Computed values

Q: What does DFT (r2SCAN) give for triclinic Tl₂Ag₂HgZn₃As₄Se₁₂ (100) (P1)?
A: The surface formation energy is 0.32 J m-2.

Q: What does DFT (r2SCAN) give for the (10-10) surface of Sr2IrO4 (P-62m)?
A: The surface formation energy is 1.07 J m-2.

Task: estimate the DFT (r2SCAN) result for orthorhombic GeSiB₇As₇ (118) (Pmm2).
Answer: surface formation energy 1.38 J m-2

Task: estimate the r²SCAN+rVV10 result for orthorhombic KLi₂Al₃AsP₃ (013) (Imm2) (remark: may be polar).
Answer: surface formation energy 0.77 J m-2

Task: estimate the DFT (r2SCAN) result for the (101) surface of ZnPtTeO6 (P42nm) (remark: may be polar).
Answer: surface formation energy 1.55 J m-2

Task: estimate the DFT (r2SCAN) result for the (310) surface of Mg2GeO4 (Fd-3m).
Answer: surface formation energy 2.00 J m-2

Task: estimate the r²SCAN+rVV10 result for the (11̄0) surface plane of triclinic (NO)(B₂F₇) (P1).
Answer: surface formation energy 0.20 J m-2

Q: What does r²SCAN+rVV10 give for hexagonal PF₃ (202̄3) (P6₃mc)?
A: The surface formation energy is 0.13 J m-2.

Q: What does DFT (r2SCAN) give for trigonal CsTlBa₂V₂O₈ (011̄2) (P3) (remark: perhaps lowered by a distortion)?
A: The surface formation energy is 0.40 J m-2.

Q: What does r²SCAN+rVV10 give for triclinic Rb₄Te₃S₃ (100) (P1) (remark: perhaps lowered by a distortion)?
A: The surface formation energy is 0.40 J m-2.

Task: estimate the r²SCAN+rVV10 result for the (001) surface of BaY2(O2)F6 (C2/m).
Answer: surface formation energy 0.72 J m-2

Task: estimate the r²SCAN+rVV10 result for rhombohedral YInO₃ (101̄4) (R3̄).
Answer: surface formation energy 1.59 J m-2

Q: What does DFT (r2SCAN) give for the (0001) surface of Sc3Pt2AuSnSb2 (P3m1) (remark: may be polar)?
A: The surface formation energy is 1.40 J m-2.

Task: estimate the DFT (r2SCAN) result for orthorhombic BaGa₂O₄ (110) (Pna2₁) (remark: may be polar).
Answer: surface formation energy 1.22 J m-2

Task: estimate the r²SCAN+rVV10 result for trigonal Sb₃AsSe₅S (112̄0) (P3m1).
Answer: surface formation energy 0.41 J m-2

Task: estimate the DFT (r2SCAN) result for rhombohedral CaTiO₃ (011̄5) (R3c).
Answer: surface formation energy 1.48 J m-2